DFT results

wurtzite AlN (No. 186), Se-for-N substitution (SeN), in its lowest form at each charge / DD-r²SCAN (remark: not checked against measurements) / lowest principal value of the defect elastic dipole, q = +1, Fermi energy at the valence-band maximum (expansion positive): 18.7 eV / intermediate principal double-force moment of the defect (elastic dipole, positive = expansive), charge +1, Fermi level at the top of the valence band: 18.7 eV / maximum principal elastic dipole, charge +1, EF − E_VBM = 0 (positive for expansion): 25.8 eV
4H-SiC, Fe in an interstitial position (Fe_i), in its lowest form at each charge / r2SCAN meta-GGA (remark: not checked against measurements) / lowest principal elastic dipole moment at charge 0 (positive sign: defect expands the lattice): 11.9 eV / P2 (q = 0), elastic dipole tensor eigenvalue with P1 ≤ P2 ≤ P3 (positive for expansion): 14.7 eV / largest principal value of the elastic dipole tensor in charge state 0 (positive for lattice expansion): 14.7 eV
β-Si3N4 (P63/m), B on Si's site next to interstitial H, in its lowest form at each charge / DD-r²SCAN (remark: not checked against measurements) / lowest principal elastic dipole moment at charge 0 (positive sign: defect expands the lattice): -10.8 eV / P2 (q = 0), elastic dipole tensor eigenvalue with P1 ≤ P2 ≤ P3 (positive for expansion): -3.4 eV / largest principal value of the elastic dipole tensor in charge state 0 (positive for lattice expansion): 6.4 eV
m-HfO2, Si–N complex (Si_Hf–N_i), in its lowest form at each charge / HSE06 hybrid DFT (remark: not checked against measurements) / lowest principal value of the defect elastic dipole, q = +1, Fermi energy at the valence-band maximum (expansion positive): -2.2 eV / intermediate principal double-force moment of the defect (elastic dipole, positive = expansive), charge +1, Fermi level at the top of the valence band: 5.7 eV / maximum principal elastic dipole, charge +1, EF − E_VBM = 0 (positive for expansion): 9.7 eV
alpha-GaN, Cu-for-Ga substitution (CuGa), in its lowest form at each charge / DD-r²SCAN (remark: not checked against measurements) / lowest principal elastic dipole moment at charge 0 (positive sign: defect expands the lattice): -1.4 eV / P2 (q = 0), elastic dipole tensor eigenvalue with P1 ≤ P2 ≤ P3 (positive for expansion): -1.2 eV / largest principal value of the elastic dipole tensor in charge state 0 (positive for lattice expansion): 3.4 eV
beta-Ga2O3, C in an interstitial position (C_i), in its lowest form at each charge / DD-r²SCAN (remark: not checked against measurements) / lowest principal value of the defect elastic dipole, q = +4, Fermi energy at the valence-band maximum (expansion positive): 7.8 eV / intermediate principal double-force moment of the defect (elastic dipole, positive = expansive), charge +4, Fermi level at the top of the valence band: 19.4 eV / maximum principal elastic dipole, charge +4, EF − E_VBM = 0 (positive for expansion): 28.1 eV
diamond cubic Si (Fd-3m), Zn on Si's site next to interstitial O, in its lowest form at each charge / r2SCAN meta-GGA / lowest principal elastic dipole moment at charge 0 (positive sign: defect expands the lattice): -10.8 eV / P2 (q = 0), elastic dipole tensor eigenvalue with P1 ≤ P2 ≤ P3 (positive for expansion): 10.4 eV / largest principal value of the elastic dipole tensor in charge state 0 (positive for lattice expansion): 11.7 eV
alpha-Al2O3 (R-3c), interstitial Pt, in its lowest form at each charge / DD-r²SCAN (remark: not checked against measurements) / lowest principal elastic dipole moment at charge 0 (positive sign: defect expands the lattice): 33.4 eV / P2 (q = 0), elastic dipole tensor eigenvalue with P1 ≤ P2 ≤ P3 (positive for expansion): 38.1 eV / largest principal value of the elastic dipole tensor in charge state 0 (positive for lattice expansion): 50.9 eV
bixbyite In2O3, Be–vacancy complex (BeIn–VIn), in the lowest form on its migration path / r2SCAN meta-GGA (remark: the pair may not be bound; a rival form or path lies close; not checked against measurements) / lowest principal value of the defect elastic dipole, q = -4, Fermi energy at the valence-band maximum (expansion positive): 1.0 eV / intermediate principal double-force moment of the defect (elastic dipole, positive = expansive), charge -4, Fermi level at the top of the valence band: 5.3 eV / maximum principal elastic dipole, charge -4, EF − E_VBM = 0 (positive for expansion): 8.9 eV
α-quartz SiO2 (P3221), vanadium (V, which isn't a vacancy) on Si's site, in its lowest form at each charge / DD-r²SCAN (remark: the supercell may bias an open shell's anisotropy; not checked against measurements) / lowest principal value of the defect elastic dipole, q = -1, Fermi energy at the valence-band maximum (expansion positive): 0.8 eV / intermediate principal double-force moment of the defect (elastic dipole, positive = expansive), charge -1, Fermi level at the top of the valence band: 2.8 eV / maximum principal elastic dipole, charge -1, EF − E_VBM = 0 (positive for expansion): 7.5 eV
argutite (GeO2), N–H complex (N_O–H_i), in its lowest form at each charge / r2SCAN meta-GGA (remark: the supercell may bias an open shell's anisotropy; not checked against measurements) / lowest principal value of the defect elastic dipole, q = +1, Fermi energy at the valence-band maximum (expansion positive): 1.1 eV / intermediate principal double-force moment of the defect (elastic dipole, positive = expansive), charge +1, Fermi level at the top of the valence band: 8.6 eV / maximum principal elastic dipole, charge +1, EF − E_VBM = 0 (positive for expansion): 13.9 eV
InGaZnO4 (No. 10), Zr-for-Ga substitution (ZrGa), with its cations ordered, in its lowest form at each charge / r2SCAN meta-GGA (remark: not checked against measurements) / lowest principal value of the defect elastic dipole, q = +1, Fermi energy at the valence-band maximum (expansion positive): 8.9 eV / intermediate principal double-force moment of the defect (elastic dipole, positive = expansive), charge +1, Fermi level at the top of the valence band: 9.0 eV / maximum principal elastic dipole, charge +1, EF − E_VBM = 0 (positive for expansion): 17.6 eV
ordered Hf0.5Zr0.5O2 (No. 7), Al–H complex (Al_Zr–H_i), an ordered alloy, in its lowest form at each charge / DD-r²SCAN (remark: not checked against measurements) / lowest principal elastic dipole moment at charge 0 (positive sign: defect expands the lattice): -10.6 eV / P2 (q = 0), elastic dipole tensor eigenvalue with P1 ≤ P2 ≤ P3 (positive for expansion): -3.8 eV / largest principal value of the elastic dipole tensor in charge state 0 (positive for lattice expansion): 7.2 eV